Calculated properties

Compound & Space group & Case & Theory & Remark & Surface formation energy [J m-2] \\
\hline
Fe4AlSi3 & P4/mmm, tetragonal & (112) surface plane, without spin polarization & r2SCAN meta-GGA & - & 2.4 \\
Fe7Co & Im-3m, cubic & (211) surface plane & r2SCAN meta-GGA & - & 2.7 \\
Zn4GeS6 & I-42d, tetragonal & (103) surface plane & r2SCAN meta-GGA & may be polar & 0.7 \\
WPd8 & I4/mmm, tetragonal & (411) surface plane & r2SCAN meta-GGA & - & 1.8 \\
KCuHfS3 & Cmcm, orthorhombic & (130) surface plane & r2SCAN meta-GGA & - & 0.4 \\
LaPt2Au3 & Imm2, orthorhombic & (211) surface plane & DFT-LDA & - & 1.6 \\
BaSiSe2S & Pnma & (101) surface & r2SCAN meta-GGA & - & 0.4 \\
Pd3Ga2Sn4 & P-3m1, trigonal & (10-12) surface plane & r2SCAN meta-GGA & - & 0.7 \\